At the RPBE-D3//r2SCAN+rVV10 level, NH<sub>3</sub>(ads) on dehydrated amorphous SiO<sub>2</sub>, 1.4 free OH per 100 Å², strained Si exposed (coverage 0.69 per nm², intact) (remark: the same calculation in r2SCAN+rVV10 missed its lab check; one small patch, and a learned potential made the glass; the surface is metastable, as it has a lower form) shows an adsorption energy, defined as E(adsorbate/surface) − E(surface) − E(free adsorbate) of -1.37 eV.

According to RPBE//rev-vdW-DF2, SiCl<sub>3</sub>F adsorbed on C49 TiSi<sub>2</sub>(021) with Si termination (a < c < b setting) (remark: the same calculation in rev-vdW-DF2 missed its lab check) has an energy of adsorption (negative = exothermic) of 0.18 eV and a formation energy ΔE<sub>f</sub> with respect to gaseous HF, SiH<sub>4</sub>, HCl and H<sub>2</sub> of -3.03 eV.

At the RPBE-D3//r2SCAN+rVV10 level, SOCl2 adsorbed on bare Si(100), with buckled dimers (p(2×2)) (coverage 0.85 per nm², intact) (remark: the same calculation in r2SCAN+rVV10 missed its lab check; at best metastable, as a reacted form is lower in r2SCAN+rVV10; a bond of the surface opens) shows an adsorption energy, defined as E(adsorbate/surface) − E(surface) − E(free adsorbate) of -1.95 eV.

According to r2SCAN+rVV10//rev-vdW-DF2, IrCp(CO)2 adsorbed on Al/Ir-terminated IrAl(110) (remark: the same calculation in rev-vdW-DF2 missed its lab check) has an energy of adsorption (negative = exothermic) of -3.29 eV and a formation energy (reference phases: Ir(s), CH<sub>4</sub>(g), H<sub>2</sub>O(g), H<sub>2</sub>(g)) of 8.33 eV.

At the RPA@PBEsol//r2SCAN+rVV10 level, Hf(NMe2)4 adsorbed on amorphous HfO2 with 6.7 OH per nm² (coverage 0.84 per nm², intact) (remark: not checked against measurements; one small patch, and a learned potential made the glass; at best metastable, as a reacted form is lower in r2SCAN+rVV10; a bond of the surface opens) shows an adsorption energy, defined as E(adsorbate/surface) − E(surface) − E(free adsorbate) of -1.88 eV.

At the HSE06-D3//r2SCAN+rVV10 level, atomic Cl adsorbed on bare monoclinic WO3(001) (coverage 0.92 per nm²) (remark: not checked against measurements) shows an adsorption energy, defined as E(adsorbate/surface) − E(surface) − E(free adsorbate) of -0.38 eV and an adsorption energy relative to ½ Cl<sub>2</sub> of 0.93 eV.

According to optB88-vdW//rev-vdW-DF2, the CH<sub>3</sub>F adsorbate on the Co/Si-terminated CoSi(100) facet (remark: the same calculation in rev-vdW-DF2 missed its lab check) has an energy of adsorption (negative = exothermic) of -0.40 eV and an E<sub>form</sub> (ref. CH<sub>4</sub>(g), HF(g), H<sub>2</sub>(g)) of 0.67 eV.

According to RPBE-D3//r2SCAN+rVV10, Cl atom adsorbed on bare Cu<sub>2</sub>O(111) (coverage 0.81 per nm²) (remark: not checked against measurements; a self-trapped state could be lower; the gap nearly closes, so it's sensitive to the cell and method; distant slab atoms move, so it may depend on the cell's size; the surface is metastable, as it has a lower form) has an adsorption energy, defined as E(adsorbate/surface) − E(surface) − E(free adsorbate) of -3.19 eV and an adsorption energy relative to ½ Cl<sub>2</sub> of -1.89 eV.

According to optB88-vdW//rev-vdW-DF2, I2 on Si-terminated CoSi<sub>2</sub>(111) (remark: the same calculation in rev-vdW-DF2 missed its lab check; some starts fell apart, so it may be short-lived) has an energy of adsorption (negative = exothermic) of -1.13 eV and a formation energy referenced to gas-phase HI and H<sub>2</sub> of -1.17 eV.

At the ωB97M-V//r2SCAN+rVV10 level, MoO<sub>2</sub>Cl<sub>2</sub>/monolayer MoS<sub>2</sub>, freestanding (coverage 0.72 per nm², intact) (remark: not checked against measurements) shows an adsorption energy, defined as E(adsorbate/surface) − E(surface) − E(free adsorbate) of -0.49 eV.

According to rev-vdW-DF2//r2SCAN+rVV10, PCl3 adsorbed on Si0.5Ge0.5(100)-(2×1), with one H on each dimer atom (coverage 0.82 per nm², intact) (remark: not checked against measurements; one random arrangement of the alloy) has an adsorption energy, defined as E(adsorbate/surface) − E(surface) − E(free adsorbate) of -0.32 eV.

According to rev-vdW-DF2, HfCp2Me2 adsorbed on bare Ru(0001) (coverage 0.99 per nm², intact) (remark: the same calculation in r2SCAN+rVV10 missed its lab check; at best metastable, as a reacted form is lower in r2SCAN+rVV10) has an adsorption energy, defined as E(adsorbate/surface) − E(surface) − E(free adsorbate) of -1.66 eV.